Simulation summary

zinc-blende gallium(III) arsenide (F-43m, #216), Cr substitutional on Ga, neutral defect with 3 unpaired electrons by hybrid DFT (HSE06) (remark: rough, as its electronic state depends on the k-points; rough, as an atom is too loosely held to be harmonic) -> on-site force constant of Cr (softest direction) 9.1 eV/Å², on-site force constant of Cr (intermediate direction) 9.1 eV/Å², on-site force constant of Cr (stiffest direction) 10.4 eV/Å²
zinc-blende Si0.5Ge0.5 (F-43m, #216), Cr substitutional on Si, an ordered alloy, charge -1, spin 3/2, about C3v symmetry, nucleus: Si with 4 Ge at 2.37 to 2.41 Å, 3.87 Å from the atom with the most spin, mean of 3 alike by PBEsol on HSE06 geometries (remark: may be spin-contaminated) -> net spin on the atom (in its Voronoi cell) -0.001 electrons